First-principles data

reaction Rh(CH2CHCHCH2)(Cp)* → Rh(CH2CHCHCH2)* + (Cp)* on Rh(111) precovered with 7.6 CO per nm², surface cell area 1.57 nm² by harmonic transition-state theory on RPBE//rev-vdW-DF2 (remark: an adsorbate's ring lies on the surface, and has nearly left its metal; may be too fast, as any rise to the separated fragments isn't counted; the reactant is unbound in this method, so this means little) => lg(k_fwd/s⁻¹) at 200 °C 13.0, lg(k_fwd/s⁻¹) at 300 °C 13.1, lg(k_fwd/s⁻¹) at 400 °C 13.1
amorphous 1:3:2 indium-gallium-zinc oxide, O atom (bonded to 2 Ga and 1 Zn; 3.93 Å from the defect) at an O vacancy holding one H (charge -1; as H on metal; the missing O was bonded to 2 Ga and 1 Zn; nearest metals Ga at 1.6 Å, Zn at 1.7 Å, Ga at 1.9 Å, Ga at 2.9 Å and Zn at 3.4 Å) by DFT (r2SCAN) (remark: such values missed their lab check; a learned potential made the glass; it may ionize in a larger cell; metals trap two of the electrons, and in HSE06 such forms are almost never as stable as charge +1; the sign means little, as η is near 1) => electric quadrupole coupling constant C_Q of the O-17 nucleus -4.55 MHz, EFG asymmetry parameter η 0.96